DFT results

rev-vdW-DF2 predicts that SNF3 (space group Pnma) has a mh* (harmonic average over directions) of 3.172 mₑ.
rVV10 predicts that C6H10O6 (space group No. 5) (remark: doubtful) has a mh* (harmonic average over directions) of 3.182 mₑ.
DFT-r2SCAN predicts that magnesium dicarbide (space group No. 136) ((110) in-plane biaxial strain of +0.75%) has a mh* (harmonic average over directions) of 1.419 mₑ, a strain energy of 0.829 meV per atom and an average in-plane normal stress (+ tensile, − compressive) of 1.459 GPa.
DFT (LDA) predicts that barium monoselenide (space group No. 221) has a mh* (harmonic average over directions) of 0.297 mₑ.
TASK gives BaAg2SiS3Se (space group Cmm2) a mh* (harmonic average over directions) of 0.548 mₑ.
rVV10 gives C8H9NOS (space group P-1) (at 1.5 GPa) a mh* (harmonic average over directions) of 2.384 mₑ.
r2SCAN+rVV10 gives Ge4TeF6 (space group R3) (remark: doubtful) a mh* (harmonic average over directions) of 0.438 mₑ.
HLE17 gives GaSiO3 (space group No. 162) a mh* (harmonic average over directions) of 0.660 mₑ.
BEEF-vdW gives NaSrPbNbO6 (space group No. 216) (remark: doubtful) a mh* (harmonic average over directions) of 1.601 mₑ.
GLLB-SC gives CaZn2O3 (space group No. 156) (remark: doubtful) a mh* (harmonic average over directions) of 1.356 mₑ.
r2SCAN+D3(BJ) predicts that C4H10N2S4 (space group No. 14) (remark: doubtful) has a mh* (harmonic average over directions) of 1.322 mₑ.
DFT-PBEsol gives ZnMn2TiO6 (space group R3) a mh* (harmonic average over directions) of 1.165 mₑ and a maximum atom-resolved spin moment of 3.759 Bohr magnetons.
DFT-r2SCAN predicts that Cs2AuCuTe2 (space group No. 12) (remark: doubtful) has a mh* (harmonic average over directions) of 0.453 mₑ.
DFT-PBEsol predicts that NaCdInCl6 (space group P312) (remark: doubtful) has a mh* (harmonic average over directions) of 2.606 mₑ.
optB88-vdW predicts that calcium dicarbide (space group No. 139) has a mh* (harmonic average over directions) of 2.849 mₑ.
DFT (LDA) predicts that AsIn2AlO6 (space group R3) has a mh* (harmonic average over directions) of 2.079 mₑ.
mTASK gives C6H4S4 (space group No. 14) (P = 1.5 GPa) a mh* (harmonic average over directions) of 1.760 mₑ.
DFT-PBEsol predicts that BaSrZnP2 (space group No. 36) has a mh* (harmonic average over directions) of 0.333 mₑ.
DFT (LDA) predicts that ZrSnSi2O8 (space group No. 82) ((001) in-plane biaxial strain of -3%) (remark: doubtful) has a mh* (harmonic average over directions) of 1.630 mₑ.
DFT (LDA) predicts that C3H5NSe2 (space group P-1) has a mh* (harmonic average over directions) of 1.438 mₑ.
DFT (LDA) gives tetragonal bismuth(III) oxybromide (space group No. 129) a mh* (harmonic average over directions) of 1.032 mₑ.
DFT-PBEsol gives TeSe3O (space group No. 1) ((001) in-plane biaxial strain of +3%) a mh* (harmonic average over directions) of 0.770 mₑ, a strain energy of 5.003 meV per atom and an average in-plane normal stress (+ tensile, − compressive) of 1.028 GPa.
DFT-PBEsol gives Ag2InF5 (space group No. 63) ((010) in-plane biaxial strain of +0.5%) a mh* (harmonic average over directions) of 3.179 mₑ.
DFT-PBEsol predicts that PbHgSe2 (space group I-42d) has a mh* (harmonic average over directions) of 0.879 mₑ.
DFT-r2SCAN predicts that TlHBr2 (space group No. 140) (strained +4.5% in shear between [110] and [001]) has a mh* (harmonic average over directions) of 0.614 mₑ, a strain energy of 1.072 meV per atom and a σ_shear of 0.274 GPa.
GLLB-SC gives Mg4Zn4S7Se (space group P3m1) a mh* (harmonic average over directions) of 0.758 mₑ.
BEEF-vdW predicts that CaPbMo2O8 (space group No. 82) has a mh* (harmonic average over directions) of 2.472 mₑ and a median of the optical transition energies of 6.720 eV.
r2SCAN+D3(BJ) predicts that C10H8I2N2Pt (space group C2/c) (remark: doubtful) has a mh* (harmonic average over directions) of 3.059 mₑ.
DFT-r2SCAN predicts that BAl6P2As5 (space group No. 44) ((001) in-plane biaxial strain of -0.5%) has a mh* (harmonic average over directions) of 0.317 mₑ, a strain energy of 0.446 meV per atom and an average in-plane normal stress (+ tensile, − compressive) of -0.695 GPa.
DFT-HSE06 gives Ba2GaNbO6 (space group No. 123) (remark: doubtful) a mh* (harmonic average over directions) of 1.441 mₑ.
rev-vdW-DF2 gives La2Te2S (space group No. 166) ((0001) in-plane biaxial strain of +3%) a mh* (harmonic average over directions) of 1.152 mₑ, a strain energy of 10.44 meV per atom and an average in-plane normal stress (+ tensile, − compressive) of 1.551 GPa.
rVV10 gives C8H4N2S2 (space group No. 14) (P = 4 GPa) a mh* (harmonic average over directions) of 1.890 mₑ.